Relaxed structures from a DFT study of interstitial H near the interface of Al2O3 on Si(001)

They can include metastable forms and reference structures, such as a clean host or a free molecule. Learned potentials proposed many of the starting structures, and made any amorphous part.

A periodic cell (Al54H5O93Si104, charge +1), relaxed in r2SCAN:
256
Lattice="10.8885 0 0 0 10.8885 0 0.0498 0.3116 31.9149" pbc="T T T"
O 1.465 4.24 0.012
O 4.136 7.037 0.083
Si 8.401 2.559 0.521
Si 0.242 5.281 0.497
Si 5.195 5.843 0.532
Si 6.046 10.468 0.492
Si 7.754 8.771 0.614
Si 10.734 0.439 0.715
Si 2.573 3.185 0.678
Si 3.136 8.178 0.655
Si 1.381 6.981 1.734
Si 6.901 1.352 1.849
Si 6.844 6.969 1.82
Si 9.583 4.155 1.857
Si 4.301 9.714 1.927
Si 9.502 9.699 1.877
Si 1.441 1.578 1.979
Si 4.122 4.322 1.973
Si 0.055 8.324 3.149
Si 2.844 0.161 3.224
Si 5.535 2.839 3.153
Si 8.23 5.586 3.151
Si 8.225 0.139 3.35
Si 0.01 2.87 3.331
Si 2.729 5.683 3.268
Si 5.527 8.268 3.315
Si 6.872 4.224 4.538
Si 9.584 6.955 4.543
Si 1.429 9.675 4.543
Si 4.175 1.534 4.59
Si 1.394 4.275 4.619
Si 9.576 1.506 4.687
Si 4.114 6.97 4.652
Si 6.87 9.642 4.672
Si 2.781 2.887 5.941
Si 5.501 5.57 5.932
Si 0.083 0.129 5.959
Si 5.5 0.156 5.983
Si 8.202 2.896 5.978
Si 0.036 5.622 5.969
Si 2.759 8.341 5.972
Si 8.248 8.284 5.979
Si 1.425 1.51 7.317
Si 6.858 1.522 7.347
Si 4.142 4.233 7.308
Si 9.571 4.251 7.334
Si 6.857 6.927 7.321
Si 1.409 6.973 7.337
Si 4.121 9.688 7.338
Si 9.607 9.669 7.322
Si 2.763 0.149 8.7
Si 8.243 0.147 8.681
Si 0.043 2.866 8.678
Si 5.483 2.888 8.688
Si 2.787 5.594 8.672
Si 8.215 5.594 8.705
Si 0.057 8.33 8.701
Si 5.494 8.308 8.677
Si 4.127 1.517 10.032
Si 1.411 4.234 10.024
Si 9.572 6.985 10.046
Si 6.874 9.67 10.032
Si 9.579 1.508 10.079
Si 6.854 4.231 10.06
Si 4.144 6.942 10.06
Si 1.399 9.682 10.083
Si 5.527 0.18 11.359
Si 2.749 2.851 11.383
Si 8.182 2.857 11.434
Si 0.049 5.615 11.364
Si 5.541 5.611 11.437
Si 2.765 8.296 11.412
Si 8.215 8.322 11.434
Si 0.034 0.142 11.471
Si 4.165 4.179 12.693
Si 9.543 4.293 12.706
Si 4.186 9.689 12.668
Si 1.407 1.522 12.807
Si 6.835 1.483 12.835
Si 1.384 6.935 12.778
Si 6.906 6.966 12.852
Si 9.524 9.683 12.85
Si 2.822 5.521 14.008
Si 10.843 2.942 14.059
Si 5.528 8.421 14.101
Si 2.856 10.991 14.06
Si 5.45 2.86 14.167
Si 8.274 5.572 14.23
Si 10.876 8.274 14.167
Si 8.152 0.146 14.278
Si 4.147 6.975 15.263
Si 1.441 4.193 15.367
Si 1.434 9.674 15.368
Si 9.496 1.659 15.526
Si 6.826 4.195 15.539
Si 4.098 1.471 15.562
Si 9.595 6.943 15.692
Si 6.764 9.68 15.72
Si 0.459 0.605 16.416
Si 2.156 2.284 16.573
Si 5.682 5.902 16.648
Si 2.667 8.138 16.621
Si 0.514 5.804 16.764
Si 7.948 2.727 17.049
Si 7.965 8.098 17.039
Si 5.587 0.426 17.099
O 1.571 7.015 17.171
O 6.845 6.899 17.302
O 6.958 1.382 17.517
H 0.15 0.318 17.847
H 4.883 5.357 17.763
O 3.588 8.726 17.799
O 2.187 2.354 18.238
O 0.421 5.036 18.211
O 8.5 8.752 18.412
O 8.277 3.347 18.482
O 5.191 0.365 18.74
Al 1.062 3.624 19.248
Al 1.605 0.849 19.284
O 1.493 10.024 19.288
Al 7.015 0.887 19.414
Al 3.729 8.27 19.456
O 8.777 0.611 19.61
O 2.504 4.672 19.584
O 5.434 7.626 19.594
O 0.34 2.051 19.694
Al 1.163 6.048 19.749
O 5.432 4.694 19.827
O 7.922 5.62 19.863
Al 8.641 9.641 19.945
Al 6.259 6.165 20.019
O 2.249 7.473 20.008
Al 7.616 3.783 20.146
O 10.69 7.206 20.098
O 6.576 2.293 20.326
O 6.901 10.174 20.349
Al 4.432 0.199 20.424
Al 0.855 8.777 20.36
O 2.887 1.043 20.509
Al 9.824 1.606 20.635
Al 3.909 4.427 20.564
O 0.291 4.676 20.587
Al 9.117 6.641 20.703
O 4.277 9.392 20.718
O 10.167 9.626 20.819
Al 6.021 8.706 20.984
O 8.075 8.113 21.096
O 9.064 3.141 21.17
O 4.129 3.038 21.623
O 6.102 6.625 21.778
O 5.21 0.733 21.94
O 3.405 5.497 21.998
O 10.599 0.932 22.059
Al 2.82 1.898 22.059
Al 5.843 2.501 22.064
O 6.923 4.058 22.063
Al 10.419 4.442 22.142
O 1.377 9.201 22.124
O 9.075 5.704 22.24
O 1.527 3.102 22.392
Al 10.648 10.034 22.525
Al 4.649 6.469 22.745
O 6.209 9.132 22.758
O 7.356 1.668 22.922
Al 8.2 8.446 22.894
Al 6.66 10.927 22.913
Al 8.318 3.118 22.98
Al 2.168 4.644 22.965
O 0.712 5.601 23.061
Al 7.218 5.578 23.095
O 9.988 8.305 23.2
O 2.179 0.885 23.337
O 3.982 7.958 23.292
O 8.34 10.213 23.281
Al 2.425 8.758 23.421
Al 0.429 1.826 23.5
O 10.064 3.179 23.452
O 5.275 2.742 23.962
O 5.483 5.584 23.99
Al 10.899 6.985 23.95
O 7.635 7.154 23.966
O 7.945 4.355 24.32
Al 4.977 9.174 24.302
O 10.76 10.799 24.26
O 2.982 4.145 24.432
O 5.725 10.825 24.513
O 1.464 7.824 24.589
Al 4.746 4.217 24.703
O 3.189 9.743 24.756
Al 9.144 10.456 24.852
Al 2.133 0.444 25.083
Al 5.066 1.429 25.072
O 1.032 2.06 25.3
O 10.25 6.162 25.372
Al 8.865 5.068 25.602
Al 7.372 7.673 25.644
O 3.443 1.575 25.706
O 5.696 8.324 25.719
O 8.537 9.028 25.739
Al 2.309 3.17 25.84
O 8.592 0.589 26.215
Al 1.999 8.448 26.197
O 1.419 10.225 26.435
O 5.884 2.021 26.541
O 4.497 4.353 26.487
O 7.715 6.111 26.459
O 1.858 4.927 26.575
O 9.865 4.226 26.826
O 3.47 7.468 26.823
Al 0.284 5.758 26.918
Al 3.407 5.719 27.078
Al 7.357 1.365 27.152
O 0.798 7.54 27.208
Al 8.217 9.734 27.386
Al 5.193 8.112 27.513
Al 4.722 2.853 27.645
O 2.731 2.896 27.718
Al 0.37 10.869 27.705
O 7.218 8.296 27.762
Al 9.672 2.973 28
O 9.927 9.718 28.001
O 7.967 2.619 28.181
Al 7.608 6.582 28.188
O 7.002 10.877 28.179
O 5.649 6.511 28.285
O 10.615 1.511 28.36
Al 10.634 8.124 28.513
O 9.423 6.888 28.55
O 4.409 1.311 28.729
O 0.515 5.24 28.688
O 4.663 9.312 28.676
Al 1.904 4.2 28.848
Al 2.686 1.539 28.905
O 5.595 3.729 28.949
O 3.322 5.271 28.862
O 1.785 10.925 28.9
Al 5.468 10.769 29.141
O 7.958 5.197 29.285
Al 5.009 5.349 29.422
Al 7.279 3.61 29.522
Al 9.806 5.397 29.611
O 9.92 3.511 29.686
O 1.657 2.686 29.877
O 0.532 8.557 29.953
Al 10.871 2.081 30.188
H 3.602 9.163 30.339
Al 1.387 9.935 30.312
O 5.715 10.989 30.849
O 5.579 5.475 31.03
O 0.539 0.404 31.106
O 7.557 3.114 31.135
H 8.219 8.722 31.138
O 2.929 9.366 31.052
O 10.28 6.006 31.16
H 3.429 2.849 31.521
O 9.824 1.943 31.843

A periodic cell (Al54H5O93Si104, net moment 1 μB), relaxed in r2SCAN:
256
Lattice="10.8885 0 0 0 10.8885 0 0.0498 0.3116 31.9149" pbc="T T T"
O 4.091 7.092 0.124
Si 0.206 5.46 0.33
Si 8.413 2.587 0.526
Si 5.167 5.917 0.524
Si 6.064 10.425 0.499
Si 10.746 0.429 0.64
Si 7.803 8.762 0.617
Si 3.289 2.576 0.736
Si 3.088 8.272 0.675
H 4.296 1.474 0.84
Si 1.411 6.981 1.747
Si 6.939 1.339 1.845
Si 9.686 4.18 1.772
Si 6.883 6.965 1.811
Si 1.518 1.528 1.889
Si 9.56 9.689 1.866
Si 4.214 4.301 1.964
Si 4.365 9.668 1.989
Si 8.306 5.569 3.106
Si 2.885 0.132 3.225
Si 0.103 2.868 3.235
Si 5.633 2.856 3.183
Si 2.735 5.619 3.215
Si 0.104 8.316 3.159
Si 8.28 0.127 3.33
Si 5.602 8.243 3.341
Si 6.976 4.22 4.542
Si 9.621 6.95 4.526
Si 1.482 9.658 4.549
Si 4.219 1.533 4.566
Si 9.664 1.504 4.622
Si 1.441 4.239 4.601
Si 4.153 6.913 4.602
Si 6.936 9.632 4.673
Si 0.136 0.123 5.943
Si 2.832 2.87 5.936
Si 5.559 5.549 5.914
Si 0.082 5.603 5.942
Si 2.818 8.301 5.948
Si 5.546 0.148 5.963
Si 8.296 2.876 5.96
Si 8.303 8.272 5.985
Si 1.471 1.5 7.305
Si 6.915 1.513 7.315
Si 4.193 4.221 7.291
Si 9.63 4.241 7.324
Si 6.896 6.92 7.305
Si 1.455 6.954 7.312
Si 4.169 9.667 7.31
Si 9.658 9.666 7.308
Si 2.808 0.129 8.684
Si 8.286 0.137 8.67
Si 0.096 2.855 8.678
Si 5.537 2.872 8.671
Si 2.834 5.582 8.66
Si 8.257 5.581 8.691
Si 0.108 8.317 8.686
Si 5.538 8.298 8.671
Si 4.171 1.503 10.008
Si 1.459 4.228 10.013
Si 6.893 4.223 10.043
Si 4.18 6.938 10.046
Si 9.611 6.978 10.025
Si 6.913 9.665 10.018
Si 9.615 1.503 10.063
Si 1.439 9.672 10.068
Si 5.562 0.169 11.355
Si 2.795 2.84 11.377
Si 8.216 2.851 11.43
Si 0.086 5.606 11.354
Si 5.573 5.601 11.432
Si 2.804 8.29 11.41
Si 8.254 8.314 11.427
Si 0.067 0.133 11.459
Si 4.202 4.169 12.689
Si 9.575 4.289 12.691
Si 4.216 9.688 12.666
Si 1.436 1.516 12.789
Si 6.858 1.483 12.825
Si 1.416 6.931 12.763
Si 6.935 6.961 12.836
Si 9.551 9.686 12.836
Si 2.849 5.512 14.01
Si 10.865 2.93 14.055
Si 5.558 8.418 14.106
Si 2.884 10.995 14.062
Si 5.478 2.856 14.185
Si 8.301 5.563 14.222
Si 10.908 8.273 14.154
Si 8.169 0.142 14.276
Si 4.181 6.961 15.255
Si 1.463 4.18 15.354
Si 1.458 9.676 15.353
Si 9.509 1.651 15.517
Si 6.866 4.189 15.541
Si 4.106 1.479 15.574
Si 9.615 6.949 15.659
Si 6.774 9.696 15.72
Si 0.462 0.588 16.42
Si 2.151 2.281 16.601
Si 2.695 8.138 16.614
Si 0.53 5.805 16.741
Si 5.713 5.894 16.656
Si 7.991 8.106 17.025
Si 5.584 0.444 17.135
Si 7.973 2.714 17.08
O 1.589 7.015 17.113
O 6.874 6.911 17.26
O 6.959 1.389 17.524
H 0.119 0.284 17.834
H 4.941 5.335 17.78
O 3.605 8.717 17.795
O 0.42 5.041 18.169
O 2.161 2.361 18.253
O 8.542 8.761 18.376
O 8.335 3.339 18.493
O 5.162 0.397 18.756
Al 1.59 0.865 19.316
Al 0.963 3.65 19.292
O 1.483 10.042 19.266
Al 6.999 0.874 19.464
Al 3.737 8.252 19.462
O 8.757 0.598 19.615
O 5.435 7.601 19.594
O 0.302 2.044 19.701
O 2.403 4.672 19.663
O 5.305 4.73 19.828
Al 1.121 6.069 19.776
O 7.894 5.583 19.882
Al 8.632 9.601 19.946
O 2.232 7.483 19.981
Al 6.227 6.125 20.079
O 10.671 7.243 20.086
Al 7.685 3.755 20.196
O 6.578 2.32 20.318
O 6.895 10.123 20.291
Al 0.843 8.802 20.362
Al 4.387 0.216 20.467
O 0.091 4.748 20.513
O 2.843 1.061 20.554
Al 3.832 4.433 20.627
Al 9.806 1.557 20.668
Al 9.144 6.56 20.738
O 4.269 9.397 20.697
O 10.159 9.646 20.802
Al 6.012 8.689 20.981
O 8.091 8.074 21.088
O 9.082 3.096 21.208
O 4.096 3.026 21.662
O 6.097 6.631 21.802
O 5.26 0.73 21.913
O 3.398 5.527 22.033
O 10.564 0.904 22.089
Al 2.671 2.004 22.061
Al 5.831 2.516 22.102
O 6.93 4.059 22.061
O 1.35 9.215 22.12
O 1.464 3.306 22.206
Al 10.516 4.37 22.178
O 9.086 5.64 22.277
Al 10.586 10.004 22.539
O 6.201 9.139 22.734
Al 4.657 6.468 22.786
O 7.376 1.669 22.916
Al 8.182 8.416 22.897
Al 6.672 10.932 22.914
Al 8.33 3.124 23.011
Al 2.175 4.697 23.024
O 0.715 5.643 23.06
Al 7.219 5.56 23.138
O 9.974 8.287 23.184
O 8.345 10.197 23.226
O 2.026 1.016 23.342
O 3.963 7.956 23.26
Al 2.408 8.753 23.41
O 10.078 3.129 23.507
Al 0.28 1.671 23.67
O 5.33 2.764 23.986
O 5.478 5.549 24
Al 10.875 6.987 23.983
O 7.617 7.146 23.985
O 7.943 4.338 24.346
Al 4.951 9.207 24.258
O 10.664 10.805 24.283
O 2.966 4.056 24.43
O 5.774 10.831 24.509
O 1.445 7.856 24.598
O 3.213 9.848 24.575
Al 4.722 4.21 24.764
Al 9.041 10.487 24.855
Al 2.183 0.434 25.084
Al 5.105 1.434 25.087
O 0.984 1.976 25.414
O 10.208 6.153 25.372
O 3.46 1.55 25.584
Al 8.819 5.093 25.641
O 5.603 8.28 25.64
Al 7.308 7.695 25.676
O 8.477 9.056 25.703
Al 2.261 3.133 25.906
O 8.487 0.636 26.18
Al 1.902 8.378 26.267
O 1.45 10.18 26.422
O 4.471 4.423 26.526
O 1.761 4.913 26.486
O 7.653 6.119 26.475
O 5.842 2.042 26.59
O 3.365 7.399 26.84
O 9.823 4.278 26.881
Al 0.247 5.707 26.953
Al 7.321 1.401 27.216
Al 3.239 5.632 27.163
O 0.667 7.51 27.187
Al 5.079 8.115 27.432
Al 8.17 9.77 27.374
O 2.831 2.816 27.61
O 7.144 8.323 27.641
Al 4.674 2.884 27.697
Al 0.402 10.913 27.7
O 9.906 9.775 27.93
Al 9.65 3.031 28.061
O 7.94 2.668 28.222
Al 7.508 6.638 28.198
O 7.013 10.906 28.238
O 5.589 6.585 28.331
O 10.564 1.546 28.357
O 4.616 9.453 28.391
Al 10.565 8.175 28.498
O 9.268 7.037 28.633
O 0.424 5.411 28.781
O 4.418 1.386 28.873
Al 2.673 1.671 28.917
O 1.791 11.032 28.889
O 5.551 3.801 28.975
O 3.212 5.288 28.977
Al 5.402 10.775 29.138
O 7.892 5.235 29.274
Al 4.935 5.407 29.444
Al 7.221 3.656 29.55
Al 9.674 5.53 29.647
O 9.909 3.58 29.737
Al 1.697 4.626 29.736
O 0.603 8.623 29.836
O 1.611 2.777 29.889
Al 10.856 2.095 30.155
Al 1.469 9.978 30.302
O 5.747 10.877 30.857
O 0.44 0.432 31.006
O 5.561 5.539 31.037
H 8.273 8.708 31.149
H 3.376 3.203 31.217
O 7.534 3.168 31.168
O 9.971 6.207 31.232
O 1.448 5.029 31.423
O 2.678 9.617 31.446
O 9.809 1.962 31.869

A periodic cell (Al54H5O93Si104, net moment 1 μB), relaxed in r2SCAN:
256
Lattice="10.8885 0 0 0 10.8885 0 0.0498 0.3116 31.9149" pbc="T T T"
O 1.341 4.269 0.094
O 4 7.063 0.117
Si 8.344 2.577 0.547
Si 5.098 5.911 0.523
Si 5.999 10.402 0.486
Si 0.142 5.338 0.555
Si 7.724 8.738 0.644
Si 10.672 0.446 0.685
Si 2.457 3.202 0.7
Si 3.011 8.224 0.723
Si 6.843 1.322 1.831
Si 1.342 6.962 1.825
Si 9.505 4.168 1.894
Si 4.086 4.309 1.933
Si 6.773 6.967 1.852
Si 9.473 9.692 1.88
Si 1.384 1.549 1.983
Si 4.284 9.669 1.988
Si 5.483 2.82 3.137
Si 2.816 0.15 3.229
Si 8.159 5.588 3.185
Si 0.006 8.319 3.188
Si 8.18 0.128 3.344
Si 10.848 2.861 3.335
Si 2.684 5.633 3.287
Si 5.51 8.268 3.375
Si 6.81 4.206 4.547
Si 4.128 1.53 4.596
Si 1.359 4.24 4.64
Si 9.529 6.955 4.569
Si 1.391 9.676 4.557
Si 9.525 1.496 4.69
Si 4.072 6.945 4.662
Si 6.854 9.637 4.708
Si 0.043 0.127 5.968
Si 5.464 0.154 5.99
Si 2.744 2.869 5.966
Si 8.154 2.885 5.984
Si 5.456 5.556 5.951
Si 10.888 5.61 5.972
Si 2.721 8.328 5.977
Si 8.218 8.28 6.019
Si 1.389 1.496 7.335
Si 4.103 4.221 7.328
Si 9.534 4.239 7.337
Si 6.819 6.915 7.336
Si 1.373 6.962 7.343
Si 4.088 9.675 7.341
Si 9.583 9.664 7.344
Si 6.82 1.514 7.361
Si 2.733 0.134 8.709
Si 8.212 0.141 8.693
Si 5.452 2.88 8.703
Si 10.898 2.859 8.686
Si 2.752 5.587 8.684
Si 8.185 5.584 8.713
Si 0.033 8.321 8.715
Si 5.46 8.3 8.687
Si 4.098 1.504 10.04
Si 1.379 4.226 10.033
Si 6.845 9.66 10.04
Si 9.551 1.5 10.089
Si 6.828 4.221 10.071
Si 4.114 6.933 10.069
Si 9.545 6.975 10.053
Si 1.375 9.669 10.097
Si 5.502 0.171 11.368
Si 2.723 2.843 11.388
Si 8.159 2.85 11.444
Si 0.023 5.609 11.374
Si 5.517 5.605 11.444
Si 2.743 8.287 11.425
Si 8.191 8.314 11.441
Si 10.899 0.134 11.478
Si 4.143 4.169 12.696
Si 9.522 4.284 12.715
Si 4.165 9.679 12.678
Si 1.387 1.513 12.813
Si 6.814 1.474 12.842
Si 1.362 6.926 12.788
Si 6.886 6.959 12.859
Si 9.503 9.673 12.857
Si 2.805 5.512 14.012
Si 10.828 2.935 14.063
Si 5.512 8.416 14.108
Si 2.838 10.983 14.066
Si 5.432 2.854 14.17
Si 8.255 5.564 14.236
Si 10.861 8.269 14.175
Si 8.134 0.139 14.284
Si 4.132 6.965 15.264
Si 1.428 4.184 15.371
Si 1.419 9.669 15.378
Si 9.485 1.651 15.527
Si 6.808 4.187 15.543
Si 4.087 1.462 15.564
Si 9.583 6.932 15.695
Si 6.751 9.673 15.727
Si 0.444 0.6 16.427
Si 2.149 2.276 16.577
Si 2.66 8.133 16.623
Si 5.668 5.897 16.652
Si 0.507 5.799 16.767
Si 7.943 2.724 17.047
Si 7.958 8.089 17.037
Si 5.581 0.424 17.104
O 1.561 7.012 17.175
O 6.836 6.891 17.301
O 6.956 1.377 17.517
H 4.867 5.358 17.768
O 3.596 8.715 17.793
H 0.131 0.313 17.855
O 2.204 2.351 18.24
O 0.427 5.029 18.212
O 8.509 8.746 18.402
O 8.283 3.348 18.474
O 5.185 0.37 18.742
Al 1.619 0.851 19.289
Al 1.075 3.626 19.251
O 1.516 10.026 19.273
Al 7.025 0.885 19.414
Al 3.746 8.269 19.453
O 8.787 0.611 19.604
O 2.519 4.674 19.58
O 5.449 7.626 19.588
O 0.349 2.053 19.68
Al 1.178 6.049 19.748
O 5.439 4.701 19.823
O 7.937 5.62 19.856
Al 8.655 9.636 19.935
Al 6.275 6.165 20.019
O 2.265 7.473 20.003
Al 7.636 3.782 20.147
O 10.707 7.207 20.088
O 6.589 2.296 20.319
O 6.914 10.165 20.324
Al 4.439 0.201 20.428
Al 0.874 8.781 20.352
O 2.895 1.045 20.518
Al 9.839 1.603 20.629
Al 3.921 4.43 20.567
O 0.305 4.678 20.584
Al 9.138 6.635 20.701
O 4.293 9.393 20.711
O 10.188 9.632 20.799
Al 6.038 8.704 20.978
O 8.1 8.112 21.087
O 9.081 3.137 21.161
O 4.147 3.036 21.619
O 6.119 6.632 21.773
O 5.238 0.732 21.929
O 10.634 0.935 22.04
O 3.424 5.496 22
Al 2.829 1.91 22.064
Al 5.862 2.504 22.065
O 6.943 4.063 22.052
Al 10.456 4.439 22.149
O 1.399 9.217 22.107
O 9.101 5.692 22.23
O 1.544 3.118 22.386
Al 10.663 10.04 22.512
Al 4.669 6.471 22.745
O 6.238 9.14 22.743
O 7.38 1.674 22.909
Al 8.231 8.449 22.888
Al 6.688 10.933 22.905
Al 8.342 3.122 22.971
Al 2.191 4.65 22.98
O 0.737 5.61 23.06
Al 7.242 5.579 23.096
O 10.019 8.307 23.176
O 8.377 10.224 23.241
O 2.199 0.894 23.34
O 4 7.968 23.259
O 10.088 3.169 23.448
Al 2.448 8.778 23.407
Al 0.447 1.806 23.517
O 5.301 2.741 23.956
O 5.506 5.575 23.979
Al 0.038 6.998 23.952
O 7.678 7.151 23.952
O 10.775 10.825 24.24
O 7.973 4.352 24.307
Al 5.004 9.182 24.273
O 3.001 4.149 24.442
O 5.76 10.832 24.501
O 1.486 7.852 24.575
Al 4.767 4.213 24.704
O 3.229 9.763 24.723
Al 9.159 10.495 24.829
Al 2.182 0.452 25.096
Al 5.109 1.433 25.083
O 1.068 2.058 25.306
O 10.277 6.163 25.363
Al 8.894 5.064 25.591
Al 7.424 7.684 25.64
O 5.734 8.29 25.636
O 3.482 1.588 25.7
O 8.578 9.054 25.687
Al 2.345 3.157 25.871
O 8.586 0.624 26.173
Al 2.028 8.452 26.196
O 7.738 6.1 26.434
O 1.474 10.235 26.444
O 5.917 2.038 26.545
O 4.509 4.345 26.482
O 1.864 4.895 26.601
O 3.493 7.439 26.743
O 9.891 4.234 26.821
Al 0.291 5.759 26.933
Al 3.418 5.71 27.061
Al 7.388 1.385 27.168
O 0.829 7.532 27.184
Al 8.259 9.762 27.349
Al 5.207 8.111 27.401
Al 4.751 2.858 27.669
O 7.278 8.296 27.666
Al 0.451 10.891 27.748
O 2.773 2.877 27.762
O 9.969 9.748 27.937
Al 9.694 2.995 28.01
O 7.985 2.655 28.182
O 5.676 6.548 28.246
Al 7.634 6.595 28.158
O 7.087 10.893 28.201
O 10.652 1.547 28.349
O 4.706 9.426 28.361
O 9.459 6.894 28.504
Al 10.656 8.152 28.468
O 4.49 1.347 28.746
O 0.529 5.248 28.703
Al 1.929 4.211 28.832
O 3.339 5.3 28.841
O 5.615 3.785 28.95
Al 2.768 1.551 29.039
O 1.824 10.965 28.955
Al 5.494 10.746 29.094
O 7.974 5.235 29.285
Al 5.022 5.411 29.406
Al 7.296 3.648 29.526
Al 9.821 5.43 29.623
O 9.917 3.534 29.7
O 1.68 2.746 29.922
O 0.542 8.605 29.889
Al 10.882 2.108 30.193
Al 1.393 9.955 30.38
O 5.72 10.878 30.823
O 0.405 0.456 31.042
O 5.553 5.581 31.02
H 3.531 0.808 31.051
H 3.221 1.473 31.246
O 7.522 3.164 31.15
O 10.225 6.062 31.183
H 8.19 8.667 31.175
O 2.601 9.571 31.498
O 9.772 1.996 31.892
